Calculated properties

- monoclinic Rb2K2Ag2AsP (space group Pm): PBEsol energy of mixing from RbKAgP and RbKAgAs in the P21/m structure 0.639 meV/atom